Calculated properties

scalar-relativistic ωB97M-V run on isolated neutral Mo–Cd diatomic system, different orbitals for different spins, lowest state found (remark: unlike r2SCAN's) finished: number of unpaired electrons (nα − nβ) at r = 1.4 Å = 2, number of unpaired electrons (nα − nβ) at r = 1.5 Å = 2, number of unpaired electrons (nα − nβ) at r = 1.8 Å = 4
a collision-limit estimate on PBE0-D3(BJ) run on gas-phase reaction [Sc(iBu)3]2 → 2 Sc(iBu)3 (remark: not checked against measurements) finished: log10 of an upper bound on the high-pressure rate constant in s⁻¹ at 200 °C = 0.1, log10 of an upper bound on the high-pressure rate constant in s⁻¹ at 300 °C = 3.8, log10 of an upper bound on the high-pressure rate constant in s⁻¹ at 400 °C = 6.5
transition-state theory on HSE06-D3(BJ)//r2SCAN+rVV10 run on α-cristobalite SiO2(101) with 4.9 single silanols per nm², reaction O-MoCl4* + GeH4 → O-MoHCl3* + GeH3Cl (ligand swap with a co-reactant; following O-H* + MoCl5 → O-MoCl4* + HCl; the grafted Mo is bonded to one O of the surface), 1.63 nm² cell (remark: not checked against measurements) finished: common logarithm of the barrier-crossing frequency per free site, in s⁻¹, from the gas at 1 Torr and 100 °C = -5.9, common logarithm of the barrier-crossing frequency per free site, in s⁻¹, from the gas at 1 Torr and 200 °C = -4.2, common logarithm of the barrier-crossing frequency per free site, in s⁻¹, from the gas at 1 Torr and 300 °C = -3.0, common logarithm of the barrier-crossing frequency per free site, in s⁻¹, from the gas at 1 Torr and 400 °C = -2.2, log10[k(100 °C)/s⁻¹], starting from the adsorbed state = 2.2, log10[k(200 °C)/s⁻¹], starting from the adsorbed state = 4.3
r2SCAN with HSE06 band edges run on rutile TiO2 (P42/mnm), interstitial Ni (remark: a lower state may be missing; such peaks were too low in GaN) finished: free-to-bound emission peak (radiative electron capture, initial q = +3) = 1.02 eV
ωB97M-V//PBE0-D3(BJ) run on gaseous OsO2 finished: energy of the broken-symmetry singlet relative to the triplet = 22.4 kJ/mol
scalar-relativistic Hartree-Fock run on an isolated pair of neutral Si and Ga atoms, lowest electronic state found, relative to the separate atoms (remark: not checked against measurements) finished: pair interaction energy at an interatomic distance of 1.8 Å = 1.896 eV, pair interaction energy at an interatomic distance of 2 Å = -0.303 eV, pair interaction energy at an interatomic distance of 2.2 Å = -1.225 eV
binary-encounter-Bethe (BEB) theory on Hartree-Fock orbitals with an ωB97M-V threshold run on gaseous AlI, name: aluminium monoiodide (remark: not checked against measurements) finished: total electron ionization cross section at 10 eV = 0.407 Å², total electron ionization cross section at 12 eV = 1.75 Å², total electron ionization cross section at 15 eV = 3.77 Å², total electron ionization cross section at 20 eV = 6.25 Å², total electron ionization cross section at 30 eV = 8.57 Å², total electron ionization cross section at 50 eV = 9.43 Å²
r2SCAN+rVV10 run on AlN(10-10), with one OH on each top Al and one H on each top N, after adsorbing 8.6 HF per nm², 0.93 nm² supercell (remark: a rebuilt layer, which a real surface needn't reach; from a provisional projection; the starting surface has a lower form) finished: ICOHP_avg,before of retained Al–N back bonds for surface Al that ends up bonded to 1 added F = -5.43 eV, back-bond strength as mean ICOHP after modification, intact Al–N bonds of surface Al bonded to 1 added F = -5.09 eV
r2SCAN+rVV10 run on Y-doped wurtzite GaN with Y on 8.33% of cation sites, cell and ions relaxed to zero stress, single Ga44Y4N48 SQS cell finished: density (ρ) = 6.014 g/cm^3, effective frequency of polar phonons polarised perpendicular to c = 536 cm^-1, effective polar phonon frequency parallel to c = 495 cm^-1
HSE06-D3(BJ)//r2SCAN+rVV10 run on Cl-covered Si(111), reaction GeCl2(g) + Cl* → GeCl3* (insertion in a surface bond) at a surface Si atom, 1.15 nm² cell (remark: its k-points omit Γ, so the gap may be too wide) finished: calculated thin-slab band gap including surface states before the reaction = 1.62 eV, vacuum-referenced highest occupied level of the unreacted slab = -6.28 eV, lowest unoccupied energy level of the starting slab with respect to vacuum = -4.66 eV, calculated band gap Eg of the thin slab with surface states at the transition-state geometry = 1.59 eV, calculated thin-slab Eg including surface states in the adsorbed-product state = 1.62 eV
r2SCAN+rVV10 run on bare TiN(100), C atom (bonded to 2 H, O and C) of intact adsorbed SiMe3(OEt), coverage 0.86 per nm² finished: shortest C-H bond distance = 1.09 Å, max. C-H bond distance = 1.10 Å, internuclear distance of the carbon-oxygen bond = 1.44 Å, bond distance R(C–C) = 1.51 Å, vertical position with respect to the top non-H surface atom prior to adsorption = 2.9 Å
B2GP-PLYP-D3(BJ)//ωB97X-D3(BJ) run on gaseous IrO⁻, triplet, anion of: iridium monoxide (remark: the singlet is spin-contaminated, so the true gap is probably about twice this) finished: relative electronic energy of the singlet (triplet = 0) = 0.28 eV
HISS run on N on O's site in amorphous Ga-Zn oxide (Ga:Zn = 5:1), at an O site originally bonded to Ga at 1.81 Å, Ga at 1.87 Å, Ga at 1.96 Å (remark: a learned potential made the glass; not checked against measurements, and a related check on crystals missed; one site in one model) finished: E_CBM - E(1-/1+) = 2.13 eV, E(1-/1+) - E_VBM = 2.26 eV
DD-r2SCAN run on rocksalt magnesium monoxide, tin at the magnesium position, charge-state-specific ground-state geometry (remark: not checked against measurements) finished: one third of the trace of the isotropic elastic dipole tensor, Tr(P)/3, in the 0 charge state (positive if the defect expands the lattice) = 19.4 eV
r2SCAN meta-GGA run on β-carborundum, migration of the germanium interstitial, path: the lowest for long-range travel, charge +4 (remark: not checked against measurements) finished: migration energy = 4.01 eV, ΔVm (> 0 if the migration barrier rises under compression) = 3.6 Å3, biaxial strain sensitivity of the activation energy for migration, (001) plane, tension positive, signed minimum over orientations = -215 meV/%, strain derivative of the migration barrier for biaxial strain in the (001) plane (tensile positive), maximum over orientations = 5 meV/%, (∂Em/∂ε)_min over orientations, uniaxial stress along [110], tension positive = -144 meV/%, largest (most positive) strain coefficient of the migration energy among orientations, under uniaxial tension along [110] = 9 meV/%
HSE06 hybrid DFT run on O vacancy near the amorphous Al2O3/amorphous InGaZnO4 interface, at a depth of 1.2 Å in amorphous Al2O3 from interface 1, with 2 Al and 1 Ga nearest neighbors, EF = E_VBM of a-InGaZnO4, relative to molecular O2 (remark: one site in one model; includes a wider rearrangement of the stack; not converged with the cell's size; not checked against measurements) finished: E_form(q = +1) = 2.37 eV, E_form(q = 0) = 4.74 eV
DFT-LDA run on superlattice of alternating (001) layers of anatase TiO2 and GeO2, 3 and 1 cation planes in turn, stress-free, space group P-4m2, the ideal anatase cell's axes a ≤ b, single domain at 0 K and fixed strain (remark: the same calculation in r2SCAN+rVV10 missed its lab check) finished: out-of-plane dielectric constant between fields of ±1 MV/cm = 17.4, induced polarization P_ind (1 MV/cm, E ⊥ layers) = 1.45 μC cm⁻², stored energy density U at 1 MV/cm along the stacking direction = 0.73 J/cm³
transition-state theory on rev-vdW-DF2//r2SCAN+rVV10 run on bare W(110), reaction HfCp2Cl2 → C10H9Cl2Hf* + H* (by C-H scission; HfCp2Cl2 = dichlorobis(cyclopentadienyl)hafnium) at a full inhibitor layer of aniline (bound by aniline → C6H6N* + ½ H2; 2.0 per nm²), 1.48 nm² cell, gas at 10 Pa (remark: not checked against measurements; with estimated vibrations) finished: Arrhenius parameter Ea for the rate constant from the adsorbed state at 250 °C = 0.56 eV, log10 of the rate constant from the adsorbed state in s⁻¹ at 250 °C = 7.7, log10 of the reverse rate constant in s⁻¹ at 250 °C = 4.5, log10 of the probability of reaction per gas-surface collision at 250 °C = -2.1
r2SCAN meta-GGA run on amorphous oxide of Ga and Zn in the atomic ratio 2:1, Zn atom (bonded to 4 O; 2.79 Å from the defect) at interstitial H (charge -1; as a hydroxyl; nearest metals Zn at 2.4 Å, Zn at 2.5 Å, Zn at 2.6 Å, Zn at 2.8 Å and Ga at 2.8 Å) (remark: such values missed their lab check; a learned potential made the glass; metals trap two of the electrons, and in HSE06 such forms are almost never as stable as charge +1; includes a lasting rearrangement of the glass) finished: nuclear quadrupole coupling constant C_Q of ⁶⁷Zn = 11.7 MHz, quadrupolar asymmetry parameter ηQ = 0.79
HSE06 on r2SCAN geometries run on a-InGaZnO4 at a low density of 4.75 g/cm³, In atom (bonded to 6 O; 3.39 Å from the defect) at an O vacancy holding one H (charge -1; as H on metal; the missing O was bonded to 3 In; nearest metals In at 2.0 Å, In at 2.2 Å, In at 2.3 Å, Ga at 3.2 Å and Zn at 3.6 Å) (remark: such values missed their lab check, which had only other elements; a learned potential made the glass; it may ionize in a larger cell; metals trap two of the electrons, and in HSE06 such forms are almost never as stable as charge +1) finished: QCC C_Q for In-115 = -260 MHz
r2SCAN on HSE06 geometries run on beta-trisilicon tetranitride (P63/m), oxygen interstitial, charge -1, spin 1/2, about Cs symmetry, nucleus: Si with 4 N at 1.72 to 1.74 Å, 2.82 Å from the atom with the most spin, mean of 2 alike (remark: this charge is never the stable one) finished: atomic spin population (Voronoi partitioning) = -0.001 electrons
r2SCAN meta-GGA run on amorphous InGaZnO_x (In/Ga/Zn molar ratio 1/1/2), Zn atom (bonded to 4 O; 3.49 Å from the defect) at an O vacancy (charge 0; the missing O was bonded to 1 Ga and 2 Zn; nearest metals Ga at 1.5 Å, Zn at 1.6 Å, Zn at 2.0 Å, Zn at 3.5 Å and Zn at 3.6 Å) (remark: such values missed their lab check; a learned potential made the glass; the sign means little, as η is near 1) finished: nuclear quadrupole coupling constant C_Q of ⁶⁷Zn = 23.3 MHz, quadrupolar asymmetry parameter ηQ = 0.95
GGA-PBEsol run on In-doped wurtzite Al0.67Sc0.33N with In on 8.33% of cation sites, zero stress, single Al28Sc16In4N48 SQS, monodomain state (remark: the same calculation in r2SCAN+rVV10 missed its lab check) finished: d33 = 25.2 pm/V, d31 = -9.3 pm/V, d15 = -3.2 pm/V, piezoelectric strain coefficient d33,f of a laterally clamped film, along c = 12.77 pm/V
optB88-vdW//rev-vdW-DF2 run on SiH2Cl2 adsorbed on Mo(321) (remark: the same calculation in rev-vdW-DF2 missed its lab check on binding energies; some starts fell apart, so it may be short-lived) finished: adsorption Gibbs free energy ΔG_ads(T, p) at T = 200 °C and p = 10 Pa, harmonic approximation = 0.33 eV, adsorption Gibbs free energy ΔG_ads(T, p) at T = 300 °C and p = 10 Pa, harmonic approximation = 0.56 eV, adsorption Gibbs free energy ΔG_ads(T, p) at T = 400 °C and p = 10 Pa, harmonic approximation = 0.80 eV